First-principles data

Formula  Space group  System  Theory  Density of states N(E) averaged over approximately E_F ± 0.2 eV [states/eV per atom]
triclinic LuO2  P-1  -  PBEsol  0.455
Zr2Si2TeSe  P4mm  +1% biaxial strain in the (110) plane  LDA  0.172